Task: estimate the GGA-PBEsol result for substitutional C on the N site (next to 6 Zr) in ordered Hf0.25Zr0.75N in No. 221 (1/16 substitution).
Answer: density of electronic states g(E) within roughly 0.4 eV on either side of the Fermi level 0.305 states/eV per atom

Task: estimate the r2SCAN meta-GGA result for substitutional In on the Sn site in tetragonal SnO (1/16 substitution).
Answer: density of electronic states g(E) within roughly 0.4 eV on either side of the Fermi level 0.083 states/eV per atom

Task: estimate the rSCAN result for GeCSi6 in No. 6.
Answer: density of electronic states g(E) within roughly 0.4 eV on either side of the Fermi level 0.069 states/eV per atom

Q: What does r²SCAN+rVV10 give for substitutional Se on the C site (next to 2 Ta and 4 W) in TaW3C4 in No. 25 (1/16 substitution)?
A: The density of electronic states g(E) within roughly 0.4 eV on either side of the Fermi level is 0.232 states/eV per atom.

Task: estimate the r2SCAN meta-GGA result for Zr3NbMoWN6 in No. 8.
Answer: density of electronic states g(E) within roughly 0.4 eV on either side of the Fermi level 0.275 states/eV per atom and energy of mixing ΔE_mix (reference states: Zr3NbMo2N6 and Zr3NbW2N6, both in space group Cm) 9.809 meV per atom

Q: What does PBE+D3 give for a neutral Ag vacancy in Mg2AgCuSb2 in R3m (24-atom cell)?
A: The density of electronic states g(E) within roughly 0.4 eV on either side of the Fermi level is 0.196 states/eV per atom.

Q: What does r2SCAN meta-GGA give for δ-MoN in No. 186?
A: The density of electronic states g(E) within roughly 0.4 eV on either side of the Fermi level is 0.379 states/eV per atom.

Task: estimate the PBE+D3(BJ) result for MoVS4 in P-6m2.
Answer: density of electronic states g(E) within roughly 0.4 eV on either side of the Fermi level 0.284 states/eV per atom, spin polarization P close to the Fermi level -20.36 % and largest local magnetic moment (spin contribution) 0.693 μB

Q: What does GGA-PBE give for Al substituting for Ge in TiGeSi in Imm2 (11.1% Al)?
A: The density of electronic states g(E) within roughly 0.4 eV on either side of the Fermi level is 0.566 states/eV per atom.

Task: estimate the GGA-PBEsol result for B substituting for C in Si2CGe in P-4m2 (1 in 8).
Answer: density of electronic states g(E) within roughly 0.4 eV on either side of the Fermi level 0.214 states/eV per atom

Q: What does GGA-PBEsol give for ZrTa2Nb3N6 in No. 38?
A: The density of electronic states g(E) within roughly 0.4 eV on either side of the Fermi level is 0.276 states/eV per atom.

Task: estimate the AM05 result for TaSiC2 in No. 156.
Answer: density of electronic states g(E) within roughly 0.4 eV on either side of the Fermi level 0.286 states/eV per atom